DFT results

According to transition-state theory on rev-vdW-DF2//r2SCAN+rVV10 (no better than guessing on published processes), the initial uptake of bis(cyclopentadienyl)ruthenium with no inhibitor on clean Ru(0001) vs. amorphous Al2O3 with 7.2 OH/nm² (precursor partial pressure 10 Pa) (remark: this method missed its lab check on sticking probabilities; first steps on ideal surfaces, not a film's selectivity; one patch of a glass that a learned potential made; the slab has a lower form; this approach missed its lab check on selectivity; uptake on Ru(0001) may be too high) has a log10[uptake rate on Ru(0001) / uptake rate on Al2O3] at 150 °C of 20.2, a log10[uptake rate on Ru(0001) / uptake rate on Al2O3] at 250 °C of 17.2 and a log10[uptake rate on Ru(0001) / uptake rate on Al2O3] at 350 °C of 15.2.